Crystal, Symmetry, Method, Remark, net magnetization [μ_B/atom]
KNbO₃ (potassium niobium oxide), P6₃/mmc, r2SCAN meta-GGA, -, 0.00
MgSeO₄ (magnesium selenate), Cmcm, r2SCAN+rVV10, -, 0.00
Ra2HfO4, I4/mmm, HSE06 hybrid DFT, -, 0.00
Hf5Si3N, Cmcm, r2SCAN+rVV10, -, 0.00
RhHgCd, P4/mmm, r2SCAN meta-GGA, -, 0.00
KMnCl₃ (potassium manganese chloride), Pm3̄m, r2SCAN+U+rVV10, -, 0.00
LiAuAs₂I₈, C2, r2SCAN meta-GGA, -, 0.00
SmSF, P4/nmm, r2SCAN meta-GGA, 4f moments left out, 0.00
KCaBiF₆, P6̄, r2SCAN meta-GGA, -, 0.00
RaRu₂P₂, I4/mmm, r2SCAN meta-GGA, -, 0.00
PdCu2H2, P-3m1, r2SCAN meta-GGA, -, 0.00
KNa₂BP₂, C2/m, r2SCANh, -, 0.00